With HSE06, we obtain for La on Al's site next to La on Al's site in α-Al2O3 (R-3c) (charge +1, spin 1/2, about C1 symmetry, nucleus: Al with 6 O at 1.80 to 2.01 Å, 1.96 Å from the atom with the most spin) a ²⁷Al quadrupolar coupling constant of 4.30 MHz, a η_Q of 0.58, a spin density integrated over the atom's Voronoi cell of -0.008 electrons, a net s-electron spin within the atom's projector augmented-wave sphere of -0.002 electrons, a l = 1 component of the spin population in the atom's PAW sphere of -0.004 electrons and an integrated d spin density inside the atomic PAW sphere of -0.002 electrons.
With r2SCAN, we obtain for the nitrogen–vacancy complex (N_Te–Va_Te) in cubic zinc telluride (ZnTe) (F4̄3m) (charge +1, Cs symmetry, atom: the defect's N, with 4 Zn as neighbours) (remark: the structure may be metastable in r2SCAN; further local modes may be missing) an on-site IFC along the stiffest principal axis (rest of the lattice fixed) of 15.4 eV/Å², an on-site force constant along the intermediate principal axis (all other atoms fixed) of 12.8 eV/Å² and a minimum principal value of the onsite force-constant tensor Φ_ii (all other atoms clamped) of 10.7 eV/Å².
Calculations on an O vacancy with added SH near the interface of amorphous SiO2 on amorphous InGaZnO4 (1.3 Å into the amorphous InGaZnO4 from interface 1) with r2SCAN (remark: one site in one model; a metastable level in HSE06; the glass itself may hold the carrier; the passivant doesn't stay bonded at the defect; includes a wider rearrangement of the stack; the same calculation in HSE06 missed its lab check) yield a defect level (+3/+2) above E_V of a-InGaZnO₄ of 1.45 eV and a defect level (+2/+1) above E_V of a-InGaZnO₄ of 0.13 eV.
Calculations on interstitial F at the As core of the 60° perfect dislocation in cubic gallium arsenide (GaAs) (F4̄3m) (Burgers vector 1/2⟨110⟩, line along ⟨110⟩, glide plane (111), core structure: glide set, with a 5/7 ring and a single period, one defect per 16.0 Å of line) with r2SCAN (remark: not checked against measurements; includes the potential of a charged line, which depends on the cell) yield a (+1/-1) transition level above the bulk valence band maximum for the defect at the dislocation core of 0.59 eV.